Simulation summary

At the r2SCAN level, KCuZnF6 (space group No. 74) shows a formation enthalpy of -2.32 eV per atom.